Computed values

We ran HSE06 ΔSCF on r2SCAN geometries on the nearest metal to an H on metal at an O vacancy holding one H (charge -1; with two electrons trapped on metals) in In-Ga-Zn oxide (amorphous, 4:1:1 metal atomic ratio) (remark: not checked against measurements; a learned potential made the glass; most sites may ionize in a larger cell; some sites aren't minima in HSE06; most sites are probably less stable than at charge +1) and found that its 1σ width of the Ga 2p core-level shift (CLS) distribution for the 4 sites where that species is Ga is 0.10 eV.
We ran DFT-HSE06 on the N(O)–Mg(Zr) pair in monoclinic ZrO2 in P21/c, no. 14 (charge 0, spin 1/2, on the O site with 3 Zr at a mean 2.09 Å, about C1 symmetry, nucleus: Zr with 6 O at 2.05 to 2.31 Å and 1 N at 2.26 Å, 2.26 Å from the atom with the most spin) and found that its ⁹¹Zr quadrupole coupling constant C_Q is -30.0 MHz, its quadrupole asymmetry parameter is 0.58, its spin density integrated over the atom's Voronoi cell is -0.004 electrons, its spin-up minus spin-down s occupation in the atom's PAW sphere is -0.002 electrons, its p-projected spin magnetization within the atom's PAW sphere is -0.001 electrons and its atomic d spin population ρ_d (PAW sphere) is -0.005 electrons.
We ran r2SCAN-D4//ωB97X-D3(BJ) on the reaction of Al(CH3)3 with HBr to form Al(CH3)2Br and CH4 in the gas phase and found that its Δ_rH(298 K) is -176.7 kJ mol⁻¹.
We ran LAK ΔSCF on r2SCAN geometries on In-Ga-Zn oxide (amorphous, 1:4:1 metal atomic ratio) (free of defects) (remark: such values missed their lab check; a learned potential made the glass) and found that its shift of the mean BE(O 1s) − BE(In 3d) versus crystalline In2O3, maximum over 8 quenched samples is 0.36 eV, its sample-to-sample variation (1σ) of the shift in the average O 1s minus In 3d binding-energy separation for 8 quenched samples is 0.07 eV, its sample-minus-crystalline ZnO shift in the mean O 1s − Zn 2p binding-energy difference, averaged over 8 quenched samples is -0.16 eV, its shift in mean E_B(O 1s) − E_B(Zn 2p) with respect to crystalline ZnO, lowest of 8 quenched samples is -0.35 eV, its shift of the mean BE(O 1s) − BE(Zn 2p) versus crystalline ZnO, maximum over 8 quenched samples is 0.00 eV and its sample-to-sample variation (1σ) of the shift in the average O 1s minus Zn 2p binding-energy separation for 8 quenched samples is 0.11 eV.
When B on O's site in ZrSiO4 in I41/amd is calculated with r2SCAN with HSE06 band edges (remark: the host's gap may be too narrow), the (3+/2+) CTL above the VBM is 3.54 eV, the (3+/2+) CTL below the CBM is 2.91 eV, the (2+/1+) CTL above the VBM is 3.80 eV, the (2+/1+) CTL below the CBM is 2.65 eV, the (1-/2-) CTL above the VBM is 5.27 eV and the (1-/2-) CTL below the CBM is 1.18 eV.
When the etch step *AlF + *O + HF(g) → *AlF-F + *O-H (HF splitting its H-F bond) on fluorine-terminated α-phase Al2O3(0001), terminal F 5.1 nm⁻², bridging F 5.1 nm⁻² (at a site with one Al that starts bonded to O at 1.78, O at 1.80, O at 1.88, O at 1.92, O at 1.97 and F at 1.89 Å, 1.37 nm² cell) is calculated with HSE06-D3(BJ)//r2SCAN+rVV10 (remark: not checked against measurements), the E_ads of the reactant (negative if bound) is -0.74 eV.
We ran RPBE//rev-vdW-DF2 on the bond-breaking step that turns adsorbed CH3CHCH2 into adsorbed CH3CCH2 plus hydrogen adatom on Si/Ti-terminated Ti5Si3(0001) (remark: not checked against measurements; the program warned about an electronic state) and found that its reaction energy at infinite separation of the adsorbed species is -0.87 eV.
We ran HSE06 on r2SCAN geometries on α-Ga2O3 (R-3c) doped with Mo on 6.25% of the Ga sites (2.6×10²¹ cm⁻³) (periodically repeated neutral dopants, lattice constants fixed at the undoped r2SCAN values, no SOC) (remark: not checked against measurements) and found that its change in VBM energy due to doping, with the host atom cores as reference is -0.085 eV, its valence-band-edge spectral weight after doping is 94 %, its Mo contribution to the valence band maximum is 0.3 %, its VBM spin splitting (minority − majority) is 0.032 eV, its CBM shift upon doping, with host-core alignment is 0.207 eV and its remaining spectral weight at the bottom of the conduction band is 95 %.
When the reaction Rh(EtCp)(cod)* → Rh(cyclo[C(CHCH3)CHCHCHCH])(cod)* + H* on Rh(111) precovered with 5.7 NH per nm² (1.57 nm² cell, cod: 1,5-cyclooctadiene) is calculated with rev-vdW-DF2 (remark: this method missed its lab check on clean surfaces' barriers; any barrier to entering the layer is left out), the transition-state energy referenced to the vapor-phase reactant is 0.20 eV.
When a C atom (in C8H21N2Si; bonded to H, N and C, and to 2 W of the surface) of reacted SiH2(NEt2)2 (split into C8H21N2Si (on W) and H (on W)) on bare W(110) slab (surface coverage 0.67 nm⁻²) is calculated with PBEsol ΔSCF on r2SCAN+rVV10 geometries (remark: its lab check passed, but had no case like this; other products may be lower), the C 1s core-level binding energy relative to E_F (calibrated against one experimental peak) is 285.60 eV.
We ran r2SCAN + T-matrix and Boltzmann transport on Sn on Sb's site in zinc-blende GaSb in F-43m (charge -1, no free-carrier scattering, 1e20 defects/cm³) (remark: this method missed its lab check on dopants that give free carriers; the defect's scattering is probably a little low) and found that its decrease in the lattice contribution to the thermal conductivity at room temperature is 10 % and its additional thermal resistivity at room temperature is 3.1 m K/kW.
We ran r2SCAN molecular dynamics on the recoil ejection of HfCl from the surface of initially bare amorphous HfO2, then modified (O replaced by 2 Cl: 0.8 per nm²) (kick along the outward normal to the group HfCl as a whole with ligands that it shared with its neighbours, which has 5 Hf-O and 1 Cl-Hf bonds to the surface and whose Hf lies 1.50 Å below the highest atom, 1.19 nm² cell at 0 K, one trajectory after a recoil of 20.46 eV) (remark: a learned potential made the glass) and found that its change in potential energy ΔU at t = 13.7 fs is 1.91 eV, its change in potential energy ΔU at t = 25.08 fs is 3.62 eV, its change in potential energy ΔU at t = 39.47 fs is 5.70 eV, its change in potential energy ΔU at t = 53.89 fs is 7.01 eV, its change in potential energy ΔU at t = 69.73 fs is 8.60 eV and its change in potential energy ΔU at t = 89.2 fs is 9.98 eV.
When dissociation of adsorbed Mo(CO)4 into adsorbed Mo(CO)3 and CO on the (110) surface of tetragonal MoSi2, Mo/Si-terminated is calculated with rev-vdW-DF2 (remark: this method missed its lab check; a ligand is bound by another atom than usual), the reaction barrier measured from the adsorbed reactant is 0.22 eV.
We ran harmonic transition-state theory on RPBE//rev-vdW-DF2 on the reaction SiH2I2* → SiHI2* + H* on Si-terminated MnP-type RhSi(011) (axes b < a < c) precovered with 4.4 CH2CHCH2 per nm² (supercell area of 1.58 nm²) (remark: the barrier may be too low, as DFT didn't follow the whole path; the reactant is unbound in this method, so this means little) and found that its log10 k_f(200 °C) in s⁻¹ is -10.0, its log10 k_f(300 °C) in s⁻¹ is -6.0 and its log10 k_f(400 °C) in s⁻¹ is -3.2.
When WOCl4(ads) → WOCl3(ads) + Cl(ads) on tetragonal WSi2(112) (Si termination, Si precoverage 14.5 nm⁻²) (supercell area of 1.24 nm²) is calculated with harmonic transition-state theory on rev-vdW-DF2 (remark: this method missed its lab check on clean surfaces' barriers; the surface itself rearranges; the layer rearranges into a lower form than its reference; the search may have missed a lower arrangement of the layer; the barrier may be too low, as DFT didn't follow the whole path), the log10 k_f(200 °C) in s⁻¹ is 12.0, the log10 k_f(300 °C) in s⁻¹ is 12.1, the log10 k_f(400 °C) in s⁻¹ is 12.1, the 300 °C reverse rate constant per site at unit coverages, log10(k/s⁻¹) is 0.8 and the log10 of the reaction probability per gas-surface collision at 300 °C is 0.0.
When Sb diffusion via vacancies in Mo3Si in Pm-3n, no. 223 (Mo-site substitutional–vacancy pair, vacancy also on the Mo site) is calculated with RPBE on r2SCAN geometries (remark: not checked against measurements), the binding energy of the solute–vacancy pair (positive values mean binding) is 1.51 eV.
When the Cr(B) defect in BN in F-43m, no. 216 (spin magnetic moments of 4 and 5 μB in charge states -1 and -2, respectively) is calculated with DD-r2SCAN, the (1-/2-) CTL above the VBM is 6.18 eV and the (1-/2-) CTL below the CBM is 0.50 eV.
When the N(i) defect in orthorhombic Sb2S3 is calculated with G₀W₀@r2SCAN + r2SCAN+rVV10 relaxation energies (remark: a lower state may be missing; not converged with the cell's size; not checked against measurements), the (3+/0) CTL above the VBM is 0.57 eV and the (0/1-) CTL above the VBM is 0.50 eV.
When breaking of the silicon-oxygen (Si-O) bond of Si(C6H5)(OH)2-OSiH3, a cluster model of a low-k film or a silane monolayer, by the F⁻ anion in water (plus 3 explicit H2O, etchant conc. 1 M, proceeding associatively) is calculated with ωB97M-V/SMD//B3LYP-D4 (remark: this method missed its lab check; the change with temperature is unreliable), the ΔG‡(80 °C, largest rise from reactants or any earlier minimum) is 70.3 kJ mol⁻¹ and the base-10 logarithm of the per-bond Eyring rate in s⁻¹ at 80 °C and an etchant concentration of 1 mol L⁻¹ is 2.5.
We ran HSE06 on r2SCAN geometries on a Zn atom (bonded to 4 O; 3.48 Å from the defect) at an O vacancy (charge 0; the missing O was bonded to 4 Zn; nearest metals Zn at 1.6 Å, Zn at 1.7 Å, Zn at 1.8 Å, Zn at 2.5 Å and In at 3.0 Å) in a-InZnO (In:Zn = 1:5) (remark: such values missed their lab check; a learned potential made the glass; it may ionize in a larger cell; the sign means little, as η is near 1) and found that its electric quadrupole interaction constant C_Q(⁶⁷Zn) is -17.8 MHz.
We ran RPBE//r2SCAN+rVV10 on the etch step *TiI2 + *I → TiI3(g) (the Ti is an adatom, and takes I from the terrace) on Ti(0001) with 3.4×10¹⁴ cm⁻² I adsorbed on the terrace (1.19 nm² supercell) (remark: not checked against measurements; its electronic state is in doubt; r2SCAN+rVV10's magnetism here may be an artefact; the open-shell product is less sure; the product is barely a minimum) and found that its E_des of the gaseous product is 3.29 eV.
When one impact of a neutral 50 eV Ar atom on (100)-oriented Si slab with a 2×1 reconstruction and every dimer atom singly terminated by H (incident at 55° from the normal, on a line that passes 1.74 Å from H 1.4 Å above the top and 0.54 Å from H 1.4 Å above the top, slab at 0 K) is calculated with r2SCAN molecular dynamics (remark: one trajectory, not a mean), the E_kin of the remaining atoms at the final time step (328 fs) is 11.30 eV, the final ΔE_pot (t = 328 fs) is 12.26 eV and the energy dissipated by the damping representing the surrounding solid by the end of the 328 fs run is 7.83 eV.
When one Re atom on free-standing monolayer h-BN with a 21.8° tilt boundary of pentagons and heptagons, with N-N bonds is calculated with rev-vdW-DF2 on r2SCAN+rVV10 geometries (remark: not checked against measurements; the saddle is unconfirmed; assumes that the spin changes freely), the energy barrier for passing through the monolayer from its lowest-energy site is 2.99 eV.
We ran BEEF-vdW on rev-vdW-DF2 geometries on an ordered monolayer of the alkyne C8H6 (R-C≡CH → RCC* + ½ H2, R = phenyl) on bare Ag(111) (3.97 molecules per nm², 2 per cell) (remark: this kind of calculation missed its lab check; such changes were mostly too negative) and found that its work-function modification Δϕ due to the coating is -1.02 eV.
When the H(i)–S(N) pair in hexagonal GaN (spin magnetic moments of 0 and 1 μB in charge states +2 and +1, respectively) is calculated with DD-r2SCAN (remark: one charge is never the lowest (negative U); the pair isn't bound at some charges; such values missed their lab check), the Franck–Condon relaxation energy in charge state +2 after a vertical transition from charge state +1 is 0.96 eV, the Huang–Rhys factor S for relaxation in charge state +2 from the geometry of charge state +1 is 27, the effective phonon energy ħΩ in charge state +2, along the +2/+1 configuration coordinate is 32 meV, the effective phonon energy ħΩ in charge state +1, along the +2/+1 configuration coordinate is 35 meV and the emission linewidth at 0 K for hole capture by the +1 charge state is 0.46 eV.
When gold on the gallium sublattice at the Ga-core 90° Shockley partial dislocation in GaAs in F-43m, no. 216 (Burgers vector 1/6⟨112⟩, line along ⟨110⟩, glide plane (111), core structure: glide set, with the double-period reconstruction, one defect per 16.0 Å of line) is calculated with DFT-r2SCAN, the nearest-neighbor distance of Au at the dislocation core, charge state 0 is 2.47 Å, the Loewdin partial charge of the gold atom at the dislocation core, for overall defect charge 0 is 0.66 e, the separation between the most favourable binding site and the centre of the dislocation core in charge state 0 is 2.9 Å and the ΔV/V (Voronoi) of its most favorable site in the clean core (q = 0) is 3.8 %.
We ran RPBE//r2SCAN+rVV10 on the reaction Sn* + 4 F* + 4 SiI4(g) → Sn vacancy + SnI4(g) + 4 SiFI3(g) at a top Sn atom (originally bonded to 6 F) on (001) SnF4 surface (1.65 nm² supercell) (remark: r2SCAN+rVV10 missed its lab check on which materials etch) and found that its overall reaction energy, normalized per atom removed is -2.89 eV.
We ran HSE06 on r2SCAN+rVV10 geometries on zinc and hafnium co-doped AlN, hexagonal BN-like polymorph with planarity enforced, 8.33% and 8.33% of cation sites respectively (pinned to the wurtzite polymorph's (0001) surface mesh, biaxial in-plane strain of -2%, cation disorder from a single Al40Zn4Hf4N48 SQS) (remark: not checked against measurements) and found that its energy difference from the wurtzite film, E − E_film(wurtzite) is 505.4 meV per formula unit.
When monoclinic (P21/c) HfO2 with Al on 9.38% of the cation sites and P on 9.38% of the cation sites (stress-free, one quasi-random Hf26Al3P3O64 cell) is calculated with DFT (LDA) (remark: not checked against measurements), the ε_∞ (mean) is 4.63.
When an O atom (bonded to 1 Ga and 3 Zn; 2.92 Å from the defect) at an O vacancy (charge 0; the missing O was bonded to 2 Ga and 1 Zn; nearest metals Ga at 1.5 Å, Ga at 1.6 Å, Zn at 2.4 Å, Ga at 3.3 Å and Zn at 3.5 Å) in In-Ga-Zn oxide (amorphous, 1:3:6 metal atomic ratio) is calculated with HSE06 on r2SCAN geometries (remark: such values missed their lab check; a learned potential made the glass), the C_Q(¹⁷O) is 2.95 MHz.
When the gas-phase dissociation Sn(NMe2)2 → Sn(NMe2) + NMe2 is calculated with CCSD(T)//ωB97X-D3(BJ) (remark: not checked against measurements), the bond dissociation energy D_0 is 2.62 eV.
We ran r2SCAN on r2SCAN+rVV10 geometries on reacted CH2 (turned into C2H5 (with CH3 from the slab, on Si)) on α-cristobalite SiO2(101) with 2.4 OSiMe3 and 2.4 OH per nm² (coverage 0.61 per nm²) (remark: one of several forms of this termination; other products may be lower) and found that its adsorbate-induced VL shift vs. the surface before adsorption is 0.01 eV.